DFT results

wurtzite AlN [P63mc], Ca on Al's site next to Hf on Al's site, charge -1, spin 1/2, about C1 symmetry, nucleus: Al with 4 N at 1.80 to 1.91 Å, 5.44 Å from the atom with the most spin
functional: HSE06 hybrid DFT
remark: the isotropic part lacks core polarization
a_iso(²⁷Al): 29.5 MHz
axial part b of the aluminum-27 hyperfine interaction (A∥ = A_iso + 2b): 1.20 MHz

aqueous conversion of [Fe(C2H4NO2)(OH)(H2O)3] (octahedral, quintet, ligand bound by 1 amine N and 1 carboxyl O) to [Fe(C2H4NO2)(OH)(H2O)] (tetrahedral, quintet, ligand bound by 1 amine N and 1 carboxyl O), balanced by liquid water; ligand, in any protonation state: glycinate
functional: r2SCAN-D4/SMD//B3LYP-D4 with no outer waters
remark: not checked against measurements
standard-state Gibbs free energy change (25 °C): 4.9 kJ mol⁻¹

corundum-type gallia, point defect Al_i, q = +3, defect density 1×10²⁰ cm⁻³, without phonon-carrier scattering, orientational average
functional: HSE06 (partly with r2SCAN force constants) + T-matrix and Boltzmann transport
remark: the same calculation in r2SCAN missed its lab check on dopants that give free carriers; the defect's scattering is probably a little low
κL (300 K, massless defect, IFC perturbation only): 11.0 W/mK

zinc-blende gallium monoarsenide, Se_As–N_As center, charge 0, spin 1/2, about Cs symmetry, nucleus: Ga with 1 N at 2.06 Å and 3 As at 2.50 to 2.52 Å, 3.36 Å from the atom with the most spin, mean of 2 alike
functional: HSE06 hybrid DFT
remark: this charge is never the stable one; the cell is far too small for this state
N↑ − N↓ in the atom's Voronoi cell: 0.055 electrons
local s-channel spin population (PAW-sphere projection): 0.029 electrons
p-orbital spin population in the atom's PAW sphere: 0.011 electrons
d-orbital spin population in the atom's PAW sphere: 0.002 electrons

pristine monoclinic HfO2(-111), C atom (in C3H8N; bonded to 3 H and N) of the adsorbed product of the step Hf(NEtMe)4 → Hf(NEtMe)3* + NEtMe*, at a coverage of 0.76/nm²
functional: HSE06 ΔSCF on r2SCAN+rVV10 geometries
remark: not checked against measurements; the product may have lower forms
carbon 1s core-electron binding-energy shift relative to C bonded to 3 H and N in gaseous Hf(NEtMe)4, averaged over 4 such atoms: -0.72 eV

amorphous SiO2 with one OH group per six Si atoms (Si36O75H6 model), reaction Si-OH + HBr → Si-Br + H2O of one molecule with one Si-OH bond, at one 1.62 Å bond picked for a low transition state, with the attacked Si bonded to 4 O, and the leaving O to 1 H and 1 Si at an angle of 124° to the bond, in the product
functional: r2SCAN+rVV10
remark: the glass is a bond-switching model
Bader charge on Si at the site of attack: 3.14 e
Bader charge on the Br atom of the molecule: -0.69 e

ruthenium monoaluminide (RuAl) [Pm-3m], randomly distributed Al vacancies, defect concentration 6% on the Al sublattice, 2.8 per 100 sites overall, FM starting configuration
functional: r2SCAN on PBEsol geometries
remark: this functional tends to overestimate metals' moments; relaxed without spin
electronic density of states at the Fermi energy, N(EF): 0.78 states/(eV atom)

AlSb [F-43m], interstitial B
functional: DD-RSH-CAM
remark: a charge may not be stable; a lower state may be missing; a further charge may be stable; this method missed its lab check
lower limit of the stable charge states: -2 e

tetragonal SrTiO3 [I4/mcm], Mn on Ti's site, charge -1, spin 2, about C1 symmetry, nucleus: Ti with 6 O at 1.83 to 2.04 Å, 3.91 Å from the atom with the most spin
functional: HSE06 hybrid DFT
remark: some of the distortion may be the host's own
N↑ − N↓ in the atom's Voronoi cell: 0.021 electrons
local s-channel spin population (PAW-sphere projection): 0.001 electrons
p-orbital spin population in the atom's PAW sphere: 0.002 electrons
d-orbital spin population in the atom's PAW sphere: 0.022 electrons

AlH3(N(CH3)3) adsorbed on Al/Sc-terminated Al3Sc(111) precovered with 3.0 (Cp) per nm², simulation cell of 2.03 nm² in the surface plane
functional: r2SCAN+rVV10//rev-vdW-DF2
remark: the same calculation in rev-vdW-DF2 missed its lab check on clean surfaces; the surface itself rearranges; may include a further rebuilding of the surface
adsorption energy (negative values indicate binding): -1.27 eV

adsorbate-free Al(111), F atom (bonded to C; F-C 1.34 Å; one of 2 alike) of intact adsorbed hexafluorobutadiene, at a coverage of 0.91/nm²
functional: r2SCAN ΔSCF on r2SCAN+rVV10 geometries
remark: not checked against measurements; at best metastable, as a reacted form is lower
ΔEB(F 1s) + Φ(adsorbate-free surface), relative to gaseous C4F6 F bonded to C at 1.35 Å: -2.79 eV
initial-state part of the F 1s shift (relative to F bonded to C in gaseous C4F6, F-C 1.35 Å, after adding the adsorbate-free surface's work function): -0.67 eV
final-state (screening) part of the F 1s shift (relative to F bonded to C in gaseous C4F6, F-C 1.35 Å, after adding the adsorbate-free surface's work function): -2.12 eV

single Nb atom on freestanding 1T-TiS2 monolayer with two S vacancies at nearest sites on opposite faces, at its most stable site
functional: r2SCAN+rVV10
distance from the sheet's mid-plane: 1.32 Å
Bader charge on the Nb atom: 1.26 e
distance of closest approach between Nb and S atoms: 2.40 Å
distance of closest approach between Nb and Ti atoms: 2.68 Å

vapour-phase ligand metathesis SiH2F2 + SiH4 → 2 SiH3F
functional: ωB97M-V//ωB97X-D3(BJ)
Eckart tunnelling factor κ at 100 °C for the highest TS: 1
Eckart tunnelling factor κ at 200 °C for the highest TS: 1
Eckart tunnelling factor κ at 300 °C for the highest TS: 1
Eckart tunnelling factor κ at 400 °C for the highest TS: 1

nickel disilicide (NiSi2) [Fm-3m], vacancy-assisted Ir migration, starting from an Ir_Si–V_Si pair, whose minimum-energy arrangement puts Ir on the Ni sublattice
functional: r2SCAN meta-GGA
net atomic charge of Ir from Bader analysis, lowest-energy state: -2.28 e
m_Ir, lowest-energy state: 0 μ_B
defect-induced volume change upon relaxation, lowest-energy state: -7.7 Å³
nearest iridium-silicon separation in the lowest-energy state: 2.33 Å
nearest iridium-nickel separation in the lowest-energy state: 2.66 Å

β-Si3N4(0001) with surface group densities of 6.0 nm⁻² for NH2 and 6.0 nm⁻² for NH, etch step (*N)ZrF3 + HF(g) → *NH + ZrF4(g) (HF breaking the last Zr-N back bond; once the site has reacted with 2 HF; Zr in place of the reacting Si atom; the site also has a dative bond to *NH2), periodic slab with a lateral area of 1.50 nm²
functional: transition-state theory on HSE06-D3(BJ)//r2SCAN+rVV10
remark: r2SCAN+rVV10 missed its lab check on barriers; the products lie above the transition state
log₁₀[k(25 °C)/s⁻¹] for reaction from the adsorbed complex: -7.9
log₁₀[k(250 °C)/s⁻¹] for reaction from the adsorbed complex: 0.9
log₁₀[k(600 °C)/s⁻¹] for reaction from the adsorbed complex: 5.6

the reaction SiHI2* → SiHI* + I* on Ru/Si-terminated CsCl-type RuSi(110) precovered with 14.4 Si per nm², 0.97 nm² cell
functional: optB88-vdW//rev-vdW-DF2
remark: not checked against measurements; the surface itself rearranges
energy of reaction with all species adsorbed separately: -0.25 eV

clean GaN(10-10), Si atom (bonded to 3 Cl and Si, and to N of the surface) of intact adsorbed Si2Cl6, at a coverage of 1.01/nm²
functional: PBEsol ΔSCF on r2SCAN+rVV10 geometries
remark: its lab check passed, but had no case like this; partly dissociated, with a bond stretched by over 18%; at best metastable, as a reacted form is lower
Si 2p3/2 binding energy (referenced to the vacuum level of the adsorbate-free surface, calibrated to one measured line): 107.62 eV

alpha-quartz SiO2 [P3221], F on O's site next to Hf on Si's site, net spin 1 μB at charge 0 and 0 μB at charge -1, in a metastable form at charge 0
functional: DD-r2SCAN + one-dimensional multiphonon theory with HSE06 coupling
remark: one charge is never the lowest (negative U); it has rearranged away from the named sites; one vibration describes it poorly; depends on where the coupling is taken; such values missed their lab check badly, and real capture can be far faster
electron capture cross-section σn at 300 K via direct multiphonon emission, defect charge q = 0 before capture: 1.4e-16 cm²

diffusion of Ga along the Cu(111)–TaN(0001) coincidence boundary, with N-terminated WC-type TaN, 4:3 surface unit cells, twist angle 30°, in-plane strain in TaN of -0.6% and -0.6%
functional: RPBE
remark: the same calculation in r2SCAN missed its lab check; an idealized interface
Em(Ga_Cu–V_Cu) along [-101]: 0.55 eV
Em(Ga_Cu–V_Cu) along [1-21]: 0.55 eV

unsupported ultrathin film of rutile-phase TiO2 (P42/mnm) consisting of 4 cation planes parallel to (110), 2×1 surface cell, 38 Å², top and bottom faces each with 1 substitutions of 2 Cl for one O
functional: one-shot HSE06 on r2SCAN+rVV10 orbitals and geometries
remark: not checked against measurements; the k-mesh can miss a band edge
ionisation energy I (mean of top and bottom faces): 8.99 eV

clean (001) face of TiSi2 in the C54 structure, C atom (bonded to 3 H and Zn, and to Ti of the surface; one of 2 alike) of intact adsorbed ZnMe2, at a coverage of 0.64/nm²
functional: r2SCAN ΔSCF on r2SCAN+rVV10 geometries
remark: not checked against measurements; the thin slab distorts; the surface is metastable, as it has a lower form
ΔBE C 1s + φ (ref. C bonded to 3 H and Zn in gaseous ZnMe2, φ of the adsorbate-free surface): -1.86 eV
initial-state part of the C 1s shift (relative to C bonded to 3 H and Zn in gaseous ZnMe2, after adding the adsorbate-free surface's work function): 0.72 eV
final-state (screening) part of the C 1s shift (relative to C bonded to 3 H and Zn in gaseous ZnMe2, after adding the adsorbate-free surface's work function): -2.58 eV

amorphous Ga-Zn-O with Ga:Zn = 1:1, O atom (bonded to 3 Zn at 1.90 to 1.95 Å), undefected host, quenched structure no. 5
functional: HSE06 on r2SCAN geometries
remark: such values missed their lab check; a learned potential made the glass
C_Q(¹⁷O): 2.69 MHz

C on O's site with added H near the interface of amorphous HfO2 on amorphous InGaZnO4, 0.9 Å into the amorphous InGaZnO4 from interface 1
functional: r2SCAN meta-GGA
remark: one site in one model; includes a wider rearrangement of the stack; its depth differs with its charge; an unsure charge correction; not checked against measurements
detachment energy of hydrogen as a free atom when the Fermi level lies at midgap of amorphous InGaZnO4: 3.71 eV

amorphous Ga-Zn-O with Ga:Zn = 1:2, Zn atom (bonded to 4 O; 3.24 Å from the defect) at an O vacancy holding one H (charge -1; as H on metal; the missing O was bonded to 4 Zn; nearest metals Zn at 1.7 Å, Zn at 2.0 Å, Zn at 2.3 Å, Zn at 2.7 Å and Zn at 3.3 Å)
functional: HSE06 on r2SCAN geometries
remark: such values missed their lab check; a learned potential made the glass; it may ionize in a larger cell; metals trap two of the electrons, and in HSE06 such forms are almost never as stable as charge +1; includes a lasting rearrangement of the glass
⁶⁷Zn C_Q: 28.9 MHz